Calculated properties

Compound  Symmetry  Functional  Remark  Result
tetragonal K18VAs5S24  P-4, no. 81  HSE  -  mass per unit volume 2.27 g cm⁻³; energy above the convex hull of competing phases 15 meV/atom
monoclinic Y7B  C2/m, no. 12  r²SCAN  the magnetic order is undecided  largest atomic magnetic moment 0.45 Bohr magnetons; magnetization 0.19 T; absolute spin polarisation at the Fermi level 8 %; energy of the lowest non-ferromagnetic order relative to the ferromagnetic state -1 meV per magnetic atom